Relaxed structures from a DFT study of interstitial Mo at the Frank partial of vacancy type in Si (Fd-3m)

They can include metastable forms and reference structures, such as a clean host or a free molecule. Learned potentials proposed many of the starting structures, and made any amorphous part.

The defect in the dipole's cell (MoSi616, charge -1, net moment 1 μB), relaxed in r2SCAN:
617
Lattice="21.269 -20.057 -2.2998 19.0102 20.057 1.6686 0 0 15.3992" pbc="T T T"
Si 31.866 -7.115 -0.564
Si 34.016 -6.058 -0.569
Si 34.01 -3.657 -0.577
Si 29.543 -3.216 -0.616
Si 36.246 -2.789 -0.59
Si 36.257 -0.394 -0.604
Si 29.712 -10.646 -0.452
Si 22.982 -13.398 -0.353
Si 23.017 -11.048 -0.363
Si 25.247 -10.192 -0.395
Si 25.28 -7.837 -0.402
Si 20.739 -7.298 -0.361
Si 27.466 -6.855 -0.443
Si 20.734 -4.99 -0.363
Si 27.487 -4.488 -0.43
Si 22.935 -4.221 -0.375
Si 18.632 -1.133 -0.381
Si 18.412 -17.272 -0.31
Si 20.689 -16.526 -0.327
Si 20.725 -14.177 -0.327
Si 16.171 -13.306 -0.283
Si 16.192 -10.943 -0.283
Si 18.475 -10.334 -0.322
Si 18.498 -8.015 -0.336
Si 14.02 -6.863 -0.289
Si 14.041 -4.531 -0.33
Si 16.349 -4.159 -0.349
Si 22.842 -1.935 -0.305
Si 11.755 -9.683 -0.183
Si 11.728 -7.301 -0.156
Si 24.973 -1.129 -0.232
Si 24.756 1.138 -0.218
Si 7.346 -6.043 -0.075
Si 26.983 1.51 -0.119
Si 7.381 -3.631 -0.035
Si 9.653 -2.883 -0.042
Si 0.549 0.39 0.046
Si 2.798 -0.386 0.059
Si 7.3 0.427 0.138
Si 9.54 -0.356 0.247
Si 30.748 0.46 1.1
Si 30.705 -4.008 1.302
Si 13.197 -1.363 1.267
Si 32.916 -0.447 1.299
Si 39.67 -0.38 1.328
Si 37.418 0.399 1.319
Si 30.723 -6.416 1.359
Si 32.851 -2.9 1.356
Si 15.477 -1.135 1.42
Si 30.534 3.028 1.428
Si 32.847 3.691 1.402
Si 32.902 6.11 1.432
Si 26.356 -13.291 1.539
Si 26.386 -10.921 1.523
Si 28.573 -9.941 1.478
Si 28.602 -7.566 1.467
Si 24.135 -7.145 1.53
Si 24.143 -4.806 1.534
Si 26.327 -3.826 1.5
Mo 28.451 0.334 1.531
Si 15.443 1.129 1.518
Si 28.54 7.396 1.516
Si 28.517 9.776 1.536
Si 21.839 -17.292 1.594
Si 24.1 -16.504 1.579
Si 17.307 -14.107 1.634
Si 24.125 -14.146 1.568
Si 19.586 -13.418 1.602
Si 19.619 -11.077 1.597
Si 21.875 -10.318 1.567
Si 21.904 -7.981 1.558
Si 15.114 -7.726 1.631
Si 17.406 -7.227 1.593
Si 17.43 -4.93 1.577
Si 19.652 -4.22 1.568
Si 12.967 -3.645 1.594
Si 19.662 -1.915 1.552
Si 26.451 -1.467 1.593
Si 21.814 -1.148 1.604
Si 21.694 1.154 1.636
Si 17.552 1.951 1.585
Si 23.951 4.196 1.631
Si 26.229 4.711 1.564
Si 19.552 5.007 1.65
Si 26.233 7.016 1.571
Si 21.773 8.046 1.64
Si 21.785 10.365 1.646
Si 24.064 10.997 1.613
Si 24.079 13.355 1.629
Si 12.838 -10.602 1.725
Si 15.113 -10.067 1.651
Si 23.831 1.917 1.715
Si 17.352 4.229 1.666
Si 12.763 4.409 1.736
Si 19.536 7.315 1.666
Si 14.975 7.804 1.712
Si 15.007 10.165 1.722
Si 17.233 11.043 1.689
Si 17.262 13.396 1.696
Si 19.517 14.187 1.671
Si 19.544 16.537 1.685
Si 21.817 17.29 1.672
Si 8.406 -6.978 1.835
Si 10.653 -6.353 1.795
Si 10.66 -3.938 1.841
Si 12.789 6.785 1.754
Si 10.56 10.55 1.764
Si 3.959 -3.549 1.92
Si 6.232 -2.804 1.908
Si 10.684 3.129 1.933
Si 6.215 3.637 1.94
Si 6.229 6.025 1.911
Si 8.409 7.016 1.875
Si 6.18 -0.395 2.039
Si 3.941 0.398 1.994
Si 3.977 2.787 1.954
Si 10.561 0.667 2.23
Si 28.879 -1.559 2.777
Si 12.613 -0.12 3.134
Si 27.114 1.658 3.055
Si 36.281 -0.386 3.237
Si 34.046 0.438 3.222
Si 31.856 -7.089 3.309
Si 34.015 -6.049 3.283
Si 29.49 -3.684 3.305
Si 34.022 -3.648 3.275
Si 36.253 -2.781 3.252
Si 33.995 2.859 3.314
Si 36.276 3.583 3.289
Si 29.708 -10.635 3.408
Si 27.415 -6.987 3.414
Si 27.358 -4.671 3.41
Si 16.48 -1.893 3.364
Si 14.23 1.583 3.437
Si 29.642 4.057 3.442
Si 29.629 6.459 3.432
Si 31.871 7.075 3.373
Si 18.412 -17.273 3.54
Si 20.686 -16.531 3.522
Si 20.719 -14.184 3.523
Si 22.974 -13.414 3.497
Si 23.001 -11.071 3.489
Si 18.493 -10.316 3.529
Si 25.227 -10.237 3.457
Si 18.515 -7.998 3.514
Si 25.234 -7.9 3.454
Si 20.757 -7.281 3.49
Si 20.759 -4.971 3.487
Si 14.041 -4.533 3.521
Si 16.35 -4.16 3.501
Si 22.967 -4.199 3.471
Si 22.93 -1.906 3.492
Si 18.627 -1.133 3.458
Si 25.091 -1.118 3.487
Si 18.562 1.167 3.515
Si 27.316 3.886 3.481
Si 25.16 7.809 3.533
Si 25.158 10.147 3.534
Si 27.435 10.696 3.476
Si 16.203 -13.274 3.571
Si 16.213 -10.919 3.569
Si 14.021 -6.864 3.562
Si 24.945 1.138 3.592
Si 20.707 1.936 3.565
Si 13.966 3.864 3.635
Si 20.652 4.244 3.567
Si 16.154 4.819 3.603
Si 22.867 4.97 3.552
Si 16.144 7.147 3.627
Si 22.878 7.27 3.561
Si 18.371 7.996 3.597
Si 18.386 10.33 3.607
Si 20.639 11.102 3.579
Si 20.665 13.441 3.59
Si 16.114 14.139 3.625
Si 22.942 14.148 3.564
Si 16.131 16.504 3.627
Si 18.389 17.301 3.613
Si 11.756 -9.688 3.671
Si 11.729 -7.304 3.696
Si 11.65 7.475 3.692
Si 11.693 9.86 3.692
Si 13.862 10.884 3.653
Si 13.889 13.263 3.653
Si 7.346 -6.043 3.776
Si 7.381 -3.63 3.815
Si 9.653 -2.883 3.808
Si 9.548 6.296 3.804
Si 2.796 -0.384 3.906
Si 0.546 0.39 3.89
Si 7.352 2.859 3.869
Si 9.534 3.872 3.852
Si 7.299 0.429 3.989
Si 28.969 0.381 4.019
Si 9.538 -0.355 4.098
Si 13.196 -1.364 5.115
Si 32.957 -0.392 5.132
Si 32.875 -2.85 5.188
Si 39.676 -0.379 5.178
Si 37.429 0.4 5.171
Si 28.572 -9.933 5.347
Si 28.606 -7.554 5.341
Si 30.726 -6.403 5.259
Si 30.751 -3.992 5.254
Si 15.476 -1.136 5.267
Si 32.932 3.757 5.275
Si 32.944 6.154 5.285
Si 21.837 -17.292 5.446
Si 24.099 -16.504 5.432
Si 24.125 -14.145 5.421
Si 26.356 -13.288 5.395
Si 26.387 -10.918 5.382
Si 21.869 -10.33 5.421
Si 21.89 -7.999 5.416
Si 17.407 -7.226 5.442
Si 24.116 -7.177 5.392
Si 17.434 -4.928 5.425
Si 24.116 -4.851 5.401
Si 19.658 -4.216 5.412
Si 26.311 -3.946 5.388
Si 12.966 -3.646 5.444
Si 19.683 -1.909 5.371
Si 21.845 -1.15 5.403
Si 30.848 0.636 5.36
Si 15.44 1.128 5.366
Si 17.548 1.95 5.431
Si 30.679 3.089 5.405
Si 26.26 6.936 5.448
Si 28.547 7.399 5.372
Si 28.514 9.778 5.387
Si 17.311 -14.111 5.489
Si 19.586 -13.422 5.456
Si 19.616 -11.083 5.451
Si 15.113 -10.07 5.503
Si 15.114 -7.727 5.482
Si 26.093 -1.65 5.52
Si 21.794 1.153 5.462
Si 23.958 1.911 5.523
Si 17.354 4.228 5.515
Si 23.951 4.191 5.47
Si 26.243 4.603 5.46
Si 19.554 5.007 5.497
Si 19.536 7.315 5.515
Si 21.774 8.045 5.491
Si 21.786 10.364 5.497
Si 17.231 11.045 5.537
Si 24.064 11 5.465
Si 17.26 13.398 5.544
Si 24.079 13.357 5.48
Si 19.515 14.189 5.52
Si 19.541 16.539 5.533
Si 21.815 17.292 5.52
Si 12.837 -10.612 5.58
Si 10.652 -6.354 5.646
Si 12.761 4.412 5.585
Si 12.787 6.787 5.604
Si 14.973 7.806 5.56
Si 15.004 10.166 5.57
Si 10.551 10.569 5.624
Si 8.405 -6.979 5.685
Si 10.659 -3.939 5.691
Si 8.405 7.024 5.731
Si 3.957 -3.546 5.769
Si 6.231 -2.802 5.757
Si 3.936 0.399 5.844
Si 3.975 2.789 5.805
Si 10.683 3.129 5.782
Si 6.213 3.64 5.792
Si 6.227 6.028 5.765
Si 6.178 -0.393 5.889
Si 27.856 -0.174 5.965
Si 10.56 0.667 6.08
Si 12.612 -0.122 6.983
Si 34.019 -6.047 7.13
Si 34.021 -3.645 7.115
Si 36.257 -2.783 7.103
Si 29.842 -0.746 7.065
Si 36.308 -0.389 7.097
Si 34.083 0.42 7.076
Si 31.867 -7.104 7.18
Si 29.648 -3.209 7.166
Si 16.494 -1.892 7.204
Si 34.028 2.844 7.176
Si 36.293 3.581 7.15
Si 31.868 7.062 7.231
Si 23.021 -11.046 7.342
Si 29.712 -10.641 7.264
Si 25.252 -10.187 7.312
Si 25.29 -7.829 7.31
Si 20.735 -7.302 7.343
Si 27.484 -6.835 7.277
Si 20.733 -4.994 7.34
Si 27.533 -4.457 7.292
Si 16.352 -4.159 7.348
Si 22.934 -4.227 7.33
Si 18.647 -1.135 7.29
Si 18.589 1.166 7.34
Si 14.226 1.583 7.283
Si 29.619 4.078 7.302
Si 29.613 6.472 7.295
Si 27.433 10.695 7.328
Si 18.422 -17.273 7.4
Si 20.695 -16.526 7.379
Si 20.728 -14.176 7.377
Si 22.985 -13.397 7.351
Si 16.174 -13.31 7.421
Si 16.192 -10.948 7.42
Si 18.475 -10.337 7.38
Si 18.495 -8.018 7.366
Si 14.02 -6.865 7.411
Si 14.042 -4.532 7.37
Si 22.769 -1.942 7.371
Si 24.879 -1.136 7.425
Si 20.741 1.932 7.376
Si 27.326 3.679 7.365
Si 20.655 4.239 7.411
Si 22.87 4.959 7.4
Si 22.882 7.261 7.405
Si 25.165 7.797 7.374
Si 18.368 7.998 7.445
Si 25.159 10.139 7.378
Si 20.637 11.103 7.427
Si 20.664 13.442 7.438
Si 22.939 14.152 7.412
Si 11.753 -9.691 7.521
Si 11.728 -7.306 7.546
Si 24.911 1.137 7.488
Si 13.965 3.864 7.482
Si 16.153 4.82 7.45
Si 16.143 7.148 7.475
Si 11.649 7.477 7.542
Si 11.692 9.863 7.544
Si 18.384 10.331 7.455
Si 13.861 10.885 7.502
Si 13.891 13.263 7.502
Si 16.114 14.141 7.473
Si 16.131 16.506 7.475
Si 18.389 17.302 7.462
Si 7.345 -6.04 7.624
Si 27.202 1.36 7.596
Si 7.379 -3.629 7.664
Si 9.652 -2.882 7.657
Si 0.542 0.39 7.745
Si 7.351 2.859 7.719
Si 9.534 3.872 7.702
Si 9.548 6.296 7.654
Si 2.793 -0.383 7.759
Si 7.298 0.429 7.839
Si 9.538 -0.355 7.947
Si 13.209 -1.365 8.962
Si 32.976 -0.422 8.988
Si 39.676 -0.379 9.039
Si 30.747 0.35 8.991
Si 37.429 0.399 9.038
Si 30.725 -6.367 9.105
Si 30.759 -3.948 9.089
Si 32.909 -2.866 9.055
Si 15.492 -1.136 9.113
Si 32.872 3.671 9.114
Si 32.909 6.093 9.138
Si 26.358 -13.282 9.244
Si 26.392 -10.909 9.231
Si 28.573 -9.918 9.192
Si 28.619 -7.533 9.188
Si 24.126 -7.153 9.236
Si 24.131 -4.823 9.244
Si 26.323 -3.876 9.222
Si 19.625 -1.919 9.244
Si 15.448 1.128 9.201
Si 30.606 2.923 9.154
Si 28.538 7.399 9.228
Si 28.51 9.778 9.243
Si 21.842 -17.291 9.3
Si 24.102 -16.501 9.283
Si 17.302 -14.12 9.339
Si 24.128 -14.141 9.272
Si 19.581 -13.424 9.306
Si 19.615 -11.084 9.3
Si 21.871 -10.323 9.27
Si 21.896 -7.99 9.263
Si 15.104 -7.739 9.332
Si 17.394 -7.236 9.293
Si 17.421 -4.938 9.276
Si 19.641 -4.225 9.266
Si 12.967 -3.645 9.293
Si 21.768 -1.153 9.294
Si 21.728 1.15 9.322
Si 17.559 1.947 9.259
Si 23.943 4.184 9.323
Si 26.243 4.581 9.284
Si 19.552 5.004 9.34
Si 26.254 6.92 9.284
Si 21.773 8.042 9.333
Si 21.784 10.362 9.342
Si 24.062 11 9.306
Si 24.078 13.358 9.325
Si 12.826 -10.628 9.428
Si 15.101 -10.083 9.351
Si 26.092 -1.58 9.355
Si 23.877 1.907 9.388
Si 17.354 4.225 9.359
Si 12.762 4.411 9.433
Si 19.535 7.313 9.359
Si 14.973 7.806 9.409
Si 15.005 10.167 9.419
Si 17.231 11.046 9.386
Si 17.26 13.399 9.393
Si 19.515 14.19 9.369
Si 19.541 16.54 9.383
Si 21.814 17.294 9.37
Si 8.404 -6.973 9.534
Si 10.652 -6.352 9.494
Si 10.66 -3.937 9.539
Si 12.788 6.787 9.452
Si 10.558 10.56 9.485
Si 3.956 -3.545 9.618
Si 6.23 -2.802 9.607
Si 27.711 0.132 9.617
Si 10.685 3.128 9.631
Si 6.213 3.638 9.643
Si 6.228 6.026 9.617
Si 8.407 7.02 9.584
Si 6.177 -0.394 9.739
Si 3.935 0.398 9.696
Si 3.975 2.787 9.656
Si 10.567 0.666 9.928
Si 29.655 -0.684 10.791
Si 12.622 -0.12 10.829
Si 34.039 0.406 10.948
Si 31.868 -7.098 11.015
Si 34.024 -6.051 10.984
Si 34.039 -3.654 10.978
Si 29.581 -3.17 10.977
Si 36.264 -2.785 10.96
Si 36.282 -0.39 10.959
Si 34.002 2.825 11.026
Si 36.275 3.572 10.998
Si 29.714 -10.637 11.106
Si 27.479 -6.828 11.116
Si 27.51 -4.45 11.127
Si 16.479 -1.895 11.068
Si 14.241 1.582 11.126
Si 29.601 3.996 11.096
Si 29.609 6.419 11.123
Si 31.853 7.04 11.075
Si 18.413 -17.274 11.247
Si 20.689 -16.526 11.226
Si 20.725 -14.177 11.225
Si 22.983 -13.395 11.198
Si 23.02 -11.044 11.189
Si 18.471 -10.34 11.228
Si 25.251 -10.182 11.158
Si 18.493 -8.021 11.215
Si 25.288 -7.823 11.153
Si 20.734 -7.302 11.19
Si 20.733 -4.994 11.188
Si 14.037 -4.535 11.22
Si 16.345 -4.162 11.2
Si 22.935 -4.224 11.175
Si 22.773 -1.942 11.224
Si 18.626 -1.135 11.169
Si 18.547 1.165 11.194
Si 20.687 1.936 11.231
Si 27.29 3.711 11.22
Si 22.858 4.964 11.248
Si 25.154 7.804 11.204
Si 25.155 10.145 11.217
Si 27.429 10.703 11.175
Si 16.163 -13.318 11.269
Si 16.187 -10.954 11.268
Si 14.016 -6.868 11.261
Si 24.882 -1.121 11.275
Si 13.969 3.861 11.329
Si 20.643 4.243 11.261
Si 16.157 4.817 11.298
Si 16.145 7.145 11.322
Si 22.873 7.265 11.253
Si 18.371 7.996 11.292
Si 18.385 10.33 11.303
Si 20.638 11.102 11.274
Si 20.664 13.441 11.287
Si 16.117 14.14 11.325
Si 22.939 14.153 11.258
Si 16.133 16.504 11.327
Si 18.39 17.301 11.313
Si 11.749 -9.693 11.367
Si 11.725 -7.308 11.394
Si 24.831 1.147 11.351
Si 27.105 1.414 11.439
Si 11.653 7.469 11.394
Si 11.699 9.853 11.398
Si 13.864 10.886 11.352
Si 13.893 13.265 11.351
Si 7.345 -6.04 11.475
Si 7.38 -3.629 11.514
Si 9.653 -2.881 11.506
Si 9.551 6.291 11.505
Si 2.795 -0.386 11.612
Si 0.546 0.39 11.601
Si 7.353 2.857 11.569
Si 9.536 3.869 11.552
Si 7.3 0.428 11.688
Si 9.541 -0.355 11.795
Si 13.198 -1.362 12.816
Si 32.854 -0.431 12.831
Si 30.571 0.342 12.83
Si 30.718 -6.364 12.928
Si 30.729 -3.94 12.893
Si 32.88 -2.874 12.894
Si 39.671 -0.381 12.89
Si 37.42 0.397 12.886
Si 28.573 -9.92 13.032
Si 28.614 -7.535 13.025
Si 15.478 -1.135 12.972
Si 30.56 2.918 13.003
Si 32.841 3.658 12.96
Si 32.895 6.083 12.986
Si 21.841 -17.291 13.146
Si 24.101 -16.501 13.131
Si 24.128 -14.141 13.119
Si 26.358 -13.282 13.09
Si 19.614 -11.084 13.148
Si 26.391 -10.909 13.075
Si 21.87 -10.322 13.117
Si 21.896 -7.988 13.11
Si 17.397 -7.233 13.142
Si 24.125 -7.148 13.082
Si 17.423 -4.936 13.125
Si 24.129 -4.816 13.091
Si 19.643 -4.224 13.115
Si 26.32 -3.866 13.066
Si 12.966 -3.644 13.143
Si 19.652 -1.917 13.106
Si 15.441 1.13 13.061
Si 17.549 1.95 13.124
Si 26.211 4.639 13.12
Si 26.237 6.961 13.12
Si 28.531 7.393 13.052
Si 28.508 9.774 13.08
Si 24.06 11.006 13.149
Si 17.298 -14.12 13.185
Si 19.579 -13.424 13.153
Si 15.102 -10.079 13.199
Si 15.106 -7.736 13.18
Si 26.104 -1.562 13.2
Si 21.804 -1.151 13.164
Si 21.676 1.149 13.167
Si 23.806 1.917 13.242
Si 17.353 4.228 13.213
Si 23.925 4.193 13.175
Si 19.552 5.008 13.195
Si 19.533 7.315 13.211
Si 21.771 8.044 13.186
Si 21.784 10.364 13.193
Si 17.234 11.043 13.237
Si 17.263 13.396 13.244
Si 24.077 13.362 13.172
Si 19.517 14.188 13.22
Si 19.54 16.537 13.235
Si 21.814 17.291 13.222
Si 12.827 -10.621 13.275
Si 10.652 -6.351 13.343
Si 12.767 4.403 13.282
Si 12.794 6.777 13.3
Si 14.977 7.803 13.258
Si 15.008 10.165 13.268
Si 10.559 10.562 13.327
Si 8.406 -6.978 13.383
Si 10.659 -3.937 13.389
Si 27.617 0.25 13.449
Si 8.408 7.022 13.43
Si 3.958 -3.55 13.469
Si 6.231 -2.804 13.457
Si 3.941 0.398 13.545
Si 3.978 2.788 13.506
Si 10.686 3.125 13.48
Si 6.215 3.639 13.491
Si 6.23 6.028 13.464
Si 6.181 -0.395 13.588
Si 10.563 0.665 13.778
Si 29.438 -0.755 14.681
Si 12.615 -0.119 14.684
Si 34.002 0.403 14.763
Si 36.266 3.571 14.844
Si 16.484 -1.892 14.918
Si 33.987 2.827 14.869
Si 29.56 4.049 14.918
Si 31.846 7.049 14.919
Si 14.234 1.582 14.986
Si 27.248 3.783 15.04
Si 29.595 6.449 14.959
Si 25.148 7.834 15.048
Si 27.433 10.696 15.023
Si 18.55 1.167 15.057
Si 20.689 1.939 15.1
Si 20.647 4.247 15.117
Si 22.862 4.969 15.11
Si 22.873 7.27 15.107
Si 18.371 7.996 15.146
Si 25.151 10.165 15.065
Si 20.64 11.101 15.127
Si 20.665 13.44 15.138
Si 22.941 14.147 15.112
Si 13.967 3.863 15.184
Si 16.155 4.819 15.152
Si 16.145 7.147 15.176
Si 11.656 7.464 15.237
Si 11.702 9.846 15.237
Si 18.386 10.329 15.156
Si 13.866 10.881 15.202
Si 13.896 13.259 15.202
Si 16.118 14.137 15.175
Si 16.133 16.501 15.183
Si 18.39 17.3 15.168
Si 9.553 6.289 15.35
Si 7.354 2.856 15.417
Si 9.537 3.868 15.399
